{"compound": "orthorhombic silicon dioxide (SiO2)", "space_group": "Cmcm", "system": "+1% biaxial strain parallel to (100)", "method": "DFT-r2SCAN", "longest center-to-vertex distance in the O coordination polyhedron [angstrom]": 1.614, "lattice strain perpendicular to the (100) planes [%]": -3.658}
{"compound": "tetragonal ordered Ba0.5Ca0.5ZrO3", "space_group": "P4/mmm", "system": "at p = 2.5 GPa", "method": "DFT-PBEsol", "mean atomic volume [Å³ per atom]": 14}